With r²SCAN+U shifted to the HSE06 gap, we obtain for Rb3CeF6 (Fm-3m) an absorption threshold for vertical transitions at α = 10 μm⁻¹ of 5.45 eV, a direct-transition absorption coefficient α(589 nm) of 0.00 per μm and a η_max of an ideal 0.5 μm thick solar cell (direct transitions only) of 0.0 %.

With r²SCAN, we obtain for Pd4AuHgAs (P4/mmm) an average volume per atom of 16.7 Å³ per atom.

Calculations on Zn6AuIr5 (#71) with r²SCAN yield an optical absorption per unit volume of a small spherical particle in water between 400 and 700 nm of 18 μm²/μm³ and an optical absorption per unit volume of a small spherical particle in water between 700 and 1350 nm of 6.7 μm²/μm³.

Calculations on In2Cu5Ba (#71) with r²SCAN yield a ħω_p of 5.07 eV, a root-mean-square Fermi velocity of 6.70 ×10⁵ m/s, a ρ0λ product of 13.5 ×10⁻¹⁶ Ω m², a smallest intraband plasma frequency of 4.56 eV, a maximum plasma frequency of 5.54 eV and a ρ0λ along the best axis of 11.5 ×10⁻¹⁶ Ω m².

Calculations on AuPd2Mn (#123) with r²SCAN yield a d ln M/d ln V of 0.16 and a modulus of hydrostatic compression of 156 GPa.

With r²SCAN, we obtain for IrNbMg2 (#216) a heat of formation of -0.33 eV per atom.

Calculations on ZnNiTi (#189) with r²SCAN yield an unscreened free-carrier plasma energy ħω_p of 2.99 eV, a minimum Drude plasma frequency over polarization directions of 2.19 eV, a lowest plasmon energy of 14.60 eV, an opaque-surface solar absorptance α_sol of 41 %, a T_lum (film thickness 10 nm) of 17 % and an energy width ΔE of the hyperbolic window of 0.00 eV.

Calculations on GaPt2La2 (#65) with r²SCAN yield a main component Vzz of the EFG tensor at La of 6.98 ×10²¹ V/m², a quadrupole asymmetry parameter for lanthanum of 0.70, a magnitude of the La quadrupole coupling constant of 34.8 MHz, a maximum lanthanum nuclear quadrupole resonance (NQR) frequency of 7.06 MHz, a main component Vzz of the EFG tensor at Ga of -9.23 ×10²¹ V/m² and a quadrupole asymmetry parameter for gallium of 0.27.